According to r2SCAN meta-GGA, the hexagonal ThFe4B(10-12) surface [P6/mmm] has a vacuum work function of 3.94 eV.
According to r2SCAN meta-GGA, the (110) surface of Pt3Si [Pnma] has a vacuum work function of 5.36 eV.